optB88-vdW//rev-vdW-DF2 run on Cl-transfer step from adsorbed AlH3Cl to the Mo(110) surface, AlH3Cl* → AlH3* + Cl* (remark: the same calculation in rev-vdW-DF2 missed its lab check; a bond is so stretched that an adsorbate may be little more than its pieces) finished: activation energy from the adsorbed reactant = 0.27 eV
optB88-vdW//rev-vdW-DF2 run on the reaction SiClF3* → SiF3* + Cl* on Si-terminated C54-TiSi2(111) (remark: the same calculation in rev-vdW-DF2 missed its lab check) finished: activation energy from the adsorbed reactant = 0.73 eV, TS energy vs. gas-phase reactant = 0.39 eV